DFT results

InNPSc in R3m, No. 160, (11-20) surface, 7.5 Å film / PET-MAD-S 1.6+D3(BJ) (machine-learned potential) / surface energy 0.91 J/m2
HfN8PbSi4 in P1, No. 1 / PBE (remark: doubtful) / formation energy -0.54 eV/atom
P4Sr3 in Fdd2, No. 43, (010) surface, 12.9 Å film / PBEsol / ionization potential 3.32 eV
Co4Fe in C2/m, No. 12 / PET-OMat-S (machine-learned potential) / volume 11.0 Å³/atom
InGaAlN3 in Cm, (010) surface, 14.7 Å film / PBE / calculated smallest direct gap 1.266 eV
PtSi2Zr in Pmn2_1, No. 31, (100) surface, 4.1 Å film / PBEsol / work function 4.50 eV
Al2CuNi in P4/mmm, No. 123, (110) surface, 6.1 Å film / PBEsol / density of states within about 0.2 eV of the Fermi level 0.413 states/eV per atom
alpha-Cr, (110) surface, 10.0 Å film / PBEsol (remark: doubtful) / mean distance to the nearest neighbour 2.384 Å / distance between the film's outermost nuclei 7.822 Å / shortest distance between two atoms 2.370 Å
CdO6Sn2Zn in R3, No. 146 / AM05 / bulk modulus 139 GPa
MgO4Zn3 in P3m1, No. 156, (11-20) surface, 6.5 Å film / PBE / electron affinity 4.13 eV
AlIn2GaAs2P2 in Cmm2 / PET-OMat-S+D3(BJ) (machine-learned potential) / formation energy -0.28 eV/atom
Ge5SiSn2 in R3m, No. 160, neutral Ge vacancy (site 1 of 5), 32-atom cell / PBEsol / density of states within about 0.4 eV of the Fermi level 0.238 states/eV per atom
Ge2W in I4/mmm, No. 139, (001) surface, 12.3 Å film / PBEsol / calculated band gap 0.00 eV
L21 AlNbRu2 / SCAN / density of states within about 0.4 eV of the Fermi level 0.058 states/eV per atom
AlAsTi in Fdd2, No. 43, (010) surface, 4.4 Å film / PBE / mean distance to the nearest neighbour 2.576 Å / distance between the film's outermost nuclei 2.752 Å / shortest distance between two atoms 2.532 Å
Hg4SSe3 in P-43m, No. 215 / SevenNet-0 (machine-learned potential) / highest zone-centre vibration of the computed cell 216.3 cm⁻¹ / energy of mixing from HgS and HgSe in the F-43m structure 2.649 meV/atom
MgZn4S5 in R3m / LDA+U / calculated smallest direct gap 2.448 eV
Cd3MgO4 in Pm, No. 6 / mBJ / electron effective mass 0.34 m_e
Ga2Al3As4Sb in R3m / PBE (remark: without LO-TO splitting) / highest zone-center phonon 356 cm-1
Hf7ZrC8 in P4/mmm / r2SCAN / density of states within about 0.4 eV of the Fermi level 0.112 states/eV per atom
O2PbSn in P2_1/m, No. 11, free-standing 2D crystal, 1 layer / LDA / electron affinity 2.26 eV
HfTiN2 in Pmmn, (010) surface, 8.8 Å film / SevenNet-l3i5 (machine-learned potential) / surface energy 1.42 J/m2
Al2AsIn2Sb3 in Amm2, No. 38 / PBE+D3(BJ) / calculated band gap 0.00 eV
AlCaSi, slab model of the (11-20) surface, about 10 Å thick (on the ordered crystal's own axes), with Sr for the outermost Ca / PBEsol / work function 3.69 eV